Computed values

Q: What does r²SCAN give for the hcp Ru (11-23)[1-100] symmetrical tilt grain boundary containing P (1.21 solute atoms per nm²) (remark: this method missed its lab check)?
A: The lowest segregation energy E_seg,min with respect to the most stable solute site in bulk Ru (negative if bound) is -1.71 eV.